DFT results

- Ge0.75Si0.25/Ge0.40625Si0.59375 heterostructure, coherently strained to (001)-oriented Si0.5Ge0.5: HSE06 + spin-orbit coupling electron barrier from the first layer into the second -0.246 eV, hole barrier from the first layer into the second 0.322 eV, computed first layer's gap 0.848 eV, computed second layer's gap 0.924 eV
- In0.875Ga0.125As/AlAs on In0.375Al0.625As(001): HSE06 + spin-orbit coupling electron barrier from the first layer into the second 0.767 eV, hole barrier from the first layer into the second 0.596 eV, computed first layer's gap 0.376 eV, computed second layer's gap 1.74 eV
- Ge/MgS0.9375Se0.0625 on GaAs(110): HSE06 + spin-orbit coupling (remark: this method failed a lab check: barrier for electrons) electron barrier from the first layer into the second 0.481 eV
- LaScO3/SrSnO3 heterostructure, coherently strained to (001)-oriented GdScO3: a dielectric-dependent hybrid + spin-orbit coupling (remark: this method failed a lab check: barrier for electrons) electron barrier from the first layer into the second -2.54 eV
- In0.8125Ga0.1875As/Al0.625Ga0.375As0.5625Sb0.4375 on InP(001): HSE06 + spin-orbit coupling electron barrier from the first layer into the second 1.12 eV, hole barrier from the first layer into the second 0.000391 eV, computed first layer's gap 0.421 eV, computed second layer's gap 1.54 eV
- Al0.3125In0.6875P/ZnSe heterostructure, coherently strained to (110)-oriented Ge: HSE06 + spin-orbit coupling (remark: this method failed a lab check: barrier for electrons) electron barrier from the first layer into the second -0.128 eV
- NaSbO3/Ba0.5Sr0.5TiO3 on SrTiO3(001): a dielectric-dependent hybrid + spin-orbit coupling (remark: this method failed a lab check: barrier for electrons) electron barrier from the first layer into the second 1.11 eV
- β-Al0.25In0.25Ga1.5O3/β-Al0.75In0.5Ga0.75O3 heterostructure, coherently strained to (001)-oriented β-Ga2O3: a dielectric-dependent hybrid + spin-orbit coupling electron barrier from the first layer into the second 0.0601 eV, computed first layer's gap 5.04 eV, computed second layer's gap 4.99 eV
- In0.125Al0.625Ga0.25As0.5Sb0.5/InP heterostructure, coherently strained to (001)-oriented InP: HSE06 + spin-orbit coupling electron barrier from the first layer into the second -0.728 eV, hole barrier from the first layer into the second 0.588 eV, computed first layer's gap 1.52 eV, computed second layer's gap 1.38 eV
- In0.125Al0.3125Ga0.5625As/Ge heterostructure, coherently strained to (110)-oriented Ge: HSE06 + spin-orbit coupling (remark: this method failed a lab check: barrier for electrons) electron barrier from the first layer into the second -0.174 eV
- Al0.5In0.5As/GaSb heterostructure, coherently strained to (001)-oriented In0.625Al0.375As: HSE06 + spin-orbit coupling electron barrier from the first layer into the second 0.403 eV, hole barrier from the first layer into the second -1.07 eV, computed first layer's gap 1.35 eV, computed second layer's gap 0.688 eV
- In0.5Ga0.5As0.9375Sb0.0625/In0.1875Ga0.8125As0.5625Sb0.4375 heterostructure, coherently strained to (001)-oriented InP: HSE06 + spin-orbit coupling electron barrier from the first layer into the second 0.317 eV, hole barrier from the first layer into the second -0.304 eV, computed first layer's gap 0.562 eV, computed second layer's gap 0.576 eV
- In0.4375Ga0.5625As0.5625P0.4375/In0.5Al0.375Ga0.125P on GaAs(001): HSE06 + spin-orbit coupling electron barrier from the first layer into the second 0.348 eV, hole barrier from the first layer into the second 0.570 eV, computed first layer's gap 1.28 eV, computed second layer's gap 2.20 eV
- Al0.0625Ga0.9375As0.4375Sb0.5625/Ga0.5625In0.4375As heterostructure, coherently strained to (001)-oriented InP: HSE06 + spin-orbit coupling electron barrier from the first layer into the second -0.544 eV, hole barrier from the first layer into the second 0.394 eV, computed first layer's gap 0.777 eV, computed second layer's gap 0.627 eV
- Zn0.0625Cd0.9375Se/Zn0.625Cd0.375Se0.5Te0.5 on Zn0.125Cd0.875Se(001): HSE06 + spin-orbit coupling electron barrier from the first layer into the second 0.629 eV, hole barrier from the first layer into the second -0.483 eV, computed first layer's gap 1.41 eV, computed second layer's gap 1.55 eV
- In0.75Al0.1875Ga0.0625As/Al0.75In0.25Sb heterostructure, coherently strained to (001)-oriented In0.875Al0.125As: HSE06 + spin-orbit coupling electron barrier from the first layer into the second 1.05 eV, hole barrier from the first layer into the second -0.553 eV, computed first layer's gap 0.651 eV, computed second layer's gap 1.14 eV
- In0.4375Ga0.5625As0.9375Sb0.0625/Al0.9375Ga0.0625As0.5Sb0.5 heterostructure, coherently strained to (001)-oriented InP: HSE06 + spin-orbit coupling electron barrier from the first layer into the second 0.920 eV, hole barrier from the first layer into the second 0.108 eV, computed first layer's gap 0.539 eV, computed second layer's gap 1.57 eV
- Al0.25In0.75As/In0.625Al0.375As0.8125Sb0.1875 heterostructure, coherently strained to (001)-oriented In0.875Al0.125As: HSE06 + spin-orbit coupling electron barrier from the first layer into the second 0.186 eV, hole barrier from the first layer into the second -0.118 eV, computed first layer's gap 0.766 eV, computed second layer's gap 0.835 eV
- In0.1875Al0.3125Ga0.5N/AlN heterostructure, coherently strained to (0001)-oriented Al0.625Ga0.375N: HSE06 + spin-orbit coupling electron barrier from the first layer into the second 1.61 eV, computed first layer's gap 3.09 eV, computed second layer's gap 5.43 eV
- YInO3/AgNb0.5Ta0.5O3 heterostructure, coherently strained to (001)-oriented YInO3: a dielectric-dependent hybrid + spin-orbit coupling (remark: this method failed a lab check: barrier for electrons) electron barrier from the first layer into the second -1.57 eV
- GaSb/In0.25Al0.75As on AlAs0.55Sb0.45(001): HSE06 + spin-orbit coupling electron barrier from the first layer into the second -0.0919 eV, hole barrier from the first layer into the second 1.19 eV, computed first layer's gap 0.650 eV, computed second layer's gap 1.75 eV
- In0.25Ga0.75As0.1875Sb0.8125/In0.25Al0.75As0.1875Sb0.8125 heterostructure, coherently strained to (001)-oriented GaSb: HSE06 + spin-orbit coupling electron barrier from the first layer into the second 0.761 eV, hole barrier from the first layer into the second 0.319 eV, computed first layer's gap 0.335 eV, computed second layer's gap 1.42 eV
- In0.3125Ga0.6875As0.75Sb0.25/In0.125Al0.75Ga0.125As0.6875Sb0.3125 heterostructure, coherently strained to (001)-oriented InP: HSE06 + spin-orbit coupling electron barrier from the first layer into the second 0.781 eV, hole barrier from the first layer into the second 0.334 eV, computed first layer's gap 0.495 eV, computed second layer's gap 1.61 eV
- In0.875Ga0.125As0.4375P0.5625/InP0.875As0.125 heterostructure, coherently strained to (001)-oriented InP: HSE06 + spin-orbit coupling electron barrier from the first layer into the second 0.137 eV, hole barrier from the first layer into the second 0.158 eV, computed first layer's gap 0.939 eV, computed second layer's gap 1.23 eV